First-principles data

Within HSE06, Fe on Si's site in diamond cubic Si in Fd-3m (net spin 3 μB at charge +1 and 4 μB at charge 0) (remark: the spin is unsure; such values missed their lab check) is found to have a structural relaxation energy of the q = +1 state from the atomic positions of the q = 0 state of 0.07 eV, a Huang–Rhys factor S for relaxation in charge state +1 from the geometry of charge state 0 of 3.5, an accepting-mode phonon energy ħΩ for charge state +1, along the +1/0 configuration coordinate of 19 meV, a structural relaxation energy of the q = 0 state from the atomic positions of the q = +1 state of 0.08 eV, a Huang–Rhys factor S for relaxation in charge state 0 from the geometry of charge state +1 of 4.0 and an accepting-mode phonon energy ħΩ for charge state 0, along the +1/0 configuration coordinate of 19 meV.